When WC (P-6m2) is measured, the shear modulus is 280 GPa and the Young's modulus is 700 GPa (single crystal, whisker, along its axis). Calculations on WC (tungsten carbide) (Pm3̄m) with DFT (r2SCAN) yield a rigidity modulus of 135 GPa and a tensile modulus of 353 GPa.
With DFT (r2SCAN), we obtain for ScHf₂B₆ (scandium hafnium boride) (P6₃/mmc) a rigidity modulus of 244 GPa and a tensile modulus of 545 GPa.
With DFT (r2SCAN), we obtain for RbGeSi2As3 (Cmc21) a rigidity modulus of 16 GPa and a tensile modulus of 40 GPa.
Calculations on ordered Ta₃Sn₀.₅Ge₀.₅ (Pm3̄) (NSP calculation) with DFT (r2SCAN) yield a rigidity modulus of 53 GPa and a tensile modulus of 146 GPa.